Simulation summary

Q: What does r²SCAN+rVV10//rev-vdW-DF2 give for the reaction Ir(C2H4)2(acac)* → Ir(C2H4)2* + acac* on Ir(111) precovered with 7.4 O per nm² (1.61 nm² cell, acac: acetylacetonate) (remark: the same calculation in rev-vdW-DF2 missed its lab check on clean surfaces' barriers)?
A: The E<sub>a</sub> from the adsorbed reactant is 1.10 eV, the energy of the activated complex relative to the reactant in the gas phase is -1.20 eV and the E<sub>TS</sub>(covered) − E<sub>TS</sub>(clean), both relative to the gas phase is 1.39 eV.

Task: estimate the rev-vdW-DF2 result for the reaction Rh(acac)3* → Rh(acac)2* + acac* on Rh(211) predosed with 5.6 NH per nm² (1.78 nm² cell, acac: acetylacetonate) (remark: this method missed its lab check on clean surfaces' barriers; DFT didn't follow the whole path).
Answer: E<sub>a</sub> from the adsorbed reactant 1.37 eV